orthorhombic ordered Mo0.25W0.75S2 (Imm2), neutral V_S (site 1 of 4), supercell size: 24 atoms, reference: pure elements; PET-OMat-S+D3(BJ) (machine-learned potential); defect formation energy 3.56 eV
monoclinic ordered Ge0.75Si0.25 (Cm), neutral Si_Ge (site 8 of 9), 36-atom supercell, Ge-rich conditions; r²SCAN (remark: doubtful: it includes the strain energy of another functional's geometry); defect formation energy 0.02 eV